{"compound": "orthorhombic NaFeCl4 (sodium tetrachloroferrate)", "space_group": "P212121", "method": "r²SCAN+U+rVV10", "largest atomic moment [μB]": 3.91, "magnetisation [T]": 0.00, "lead of parallel spins over the best other order [meV per magnetic atom]": -4}
{"compound": "rhombohedral GdI6La", "space_group": "R-3", "method": "r²SCAN+rVV10", "largest atomic moment [μB]": 7.01, "magnetisation [T]": 0.21, "lead of parallel spins over the best other order [meV per magnetic atom]": 0.0}
{"compound": "tetragonal CoNTh", "space_group": "P4/nmm", "method": "r²SCAN", "largest atomic moment [μB]": 1.82, "magnetisation [T]": 0.00, "size of the spin polarisation at Fermi level [%]": 0.0, "lead of parallel spins over the best other order [meV per magnetic atom]": -5}
{"compound": "Ga2V3O8", "space_group": "C2/m", "method": "r²SCAN+U", "largest atomic moment [μB]": 1.49, "magnetisation [T]": 0.00, "lead of parallel spins over the best other order [meV per magnetic atom]": -2}
{"compound": "Cs2Co2O5", "space_group": "Cmcm", "method": "r²SCAN+U", "largest atomic moment [μB]": 2.80, "magnetisation [T]": 0.00, "lead of parallel spins over the best other order [meV per magnetic atom]": -455.4}
{"compound": "monoclinic IrO4Sr", "space_group": "P2/c", "method": "r²SCAN", "largest atomic moment [μB]": 0.86, "magnetisation [T]": 0.00, "lead of parallel spins over the best other order [meV per magnetic atom]": -232}
{"compound": "K2Mn3Te4", "space_group": "C222", "method": "r²SCAN", "largest atomic moment [μB]": 4.32, "magnetisation [T]": 0.20, "lead of parallel spins over the best other order [meV per magnetic atom]": -237}
{"compound": "monoclinic Fe2Li3O5", "space_group": "C2", "method": "r²SCAN+U", "largest atomic moment [μB]": 3.96, "magnetisation [T]": 0.53, "lead of parallel spins over the best other order [meV per magnetic atom]": -45}
{"compound": "orthorhombic AmB4Cr", "space_group": "Cmmm", "method": "r²SCAN", "largest atomic moment [μB]": 5.73, "magnetisation [T]": 0.00, "size of the spin polarisation at Fermi level [%]": 0.0, "lead of parallel spins over the best other order [meV per magnetic atom]": -35.3}
{"compound": "KMnO2", "space_group": "Pmn21", "method": "GGA-PBEsol", "largest atomic moment [μB]": 2.94, "magnetisation [T]": 0.00, "lead of parallel spins over the best other order [meV per magnetic atom]": -142}
{"compound": "tetragonal MnSe2Zn", "space_group": "P-4m2", "method": "r²SCAN", "largest atomic moment [μB]": 4.24, "magnetisation [T]": 0.00, "lead of parallel spins over the best other order [meV per magnetic atom]": -91}
{"compound": "MnTcO3", "space_group": "R-3", "method": "r²SCAN+U", "largest atomic moment [μB]": 4.06, "magnetisation [T]": 0.41, "lead of parallel spins over the best other order [meV per magnetic atom]": -173.7}